Calculated properties

CuAu4Zn2Ge (R-3m); r²SCAN; Cu 3d PDOS at E_F (states/eV/Cu atom): 0.091; Au 5d PDOS at E_F (states/eV/Au atom): 0.070; Zn 3d PDOS at E_F (states/eV/Zn atom): 0.005; Ge 4s PDOS at E_F (states/eV/Ge atom): 0.10; Ge 4p PDOS at E_F (states/eV/Ge atom): 0.37